With HSE06, we obtain for V_O near the SiO<sub>2</sub>/Si<sub>0.75</sub>Ge<sub>0.25</sub>(110) interface, Si<sub>0.75</sub>Ge<sub>0.25</sub> strained to Si (0.3 Å into the amorphous SiO2 from interface 1) (remark: one site in one model; one charge is only metastable; includes a wider rearrangement of the stack; this method missed its lab check) an ε(0/-1) − E<sub>VBM</sub>, Si<sub>0.75</sub>Ge<sub>0.25</sub> of 2.62 eV, an ε(0/-2) − E<sub>VBM</sub>, Si<sub>0.75</sub>Ge<sub>0.25</sub> of 1.79 eV and an ε(-1/-2) − E<sub>VBM</sub>, Si<sub>0.75</sub>Ge<sub>0.25</sub> of 0.96 eV. With HSE06, we obtain for a near-interface V_Si for HfO<sub>2</sub>/SiO<sub>2</sub> on Si<sub>0.75</sub>Ge<sub>0.25</sub>(001) with the in-plane lattice constant of Si (7.3 Å into the Si0.75Ge0.25 from interface 4, the lower (001) face of Si0.75Ge0.25 against SiO2, at a site bonded to 1 Ge + 3 Si) (remark: one site in one model; a nearby site is lower; a lower state of another sort isn't counted; includes a wider rearrangement of the stack; the carrier is trapped on other atoms nearby; this method missed its lab check) an ε(+1/0) − E<sub>VBM</sub>, Si<sub>0.75</sub>Ge<sub>0.25</sub> of 0.02 eV, a distance below the Si<sub>0.75</sub>Ge<sub>0.25</sub> CBM of the Fermi level at which charge states +1 and 0 have equal formation energy of 0.89 eV, an E<sub>t</sub> − E<sub>v</sub> (+1/0), a-HfO<sub>2</sub> of 3.50 eV, an E<sub>CBM</sub>(a-HfO<sub>2</sub>) − ε(+1/0) of 2.06 eV, an E<sub>t</sub> − E<sub>v</sub> (+1/0), a-SiO<sub>2</sub> of 4.06 eV and an E<sub>CBM</sub>(a-SiO<sub>2</sub>) − ε(+1/0) of 3.41 eV. Calculations on N on Si's site near the interface of pseudomorphic Si0.75Ge0.25 on Si(001) (3.1 Å into the Si0.75Ge0.25 from interface 1) with r²SCAN (remark: one site in one model; one charge is only metastable; the same calculation in HSE06 missed its lab check) yield an ε(+1/0) − E<sub>VBM</sub>, Si<sub>0.75</sub>Ge<sub>0.25</sub> of -0.16 eV.